First-principles data

TiAlMoNi in Cmm2; r²SCAN (remark: doubtful: the cell and its end members may not have kept one structure); ΔE_mix vs. P4/mmm Ti2MoNi and P4/mmm Al2MoNi: -2.515 meV/atom